DFT results

HSE06 ΔSCF on r2SCAN geometries predicts that the nearest metal to an H on metal at interstitial H (charge -1) in underdense amorphous InGaZnO4 of density 4.75 g/cm³ (remark: not checked against measurements; a learned potential made the glass; most sites include a lasting rearrangement of the glass; most sites probably have a lower form) has a 1-standard-deviation spread of the Zn 2p XPS chemical shift over the 7 sites at which that atom is zinc of 0.45 eV.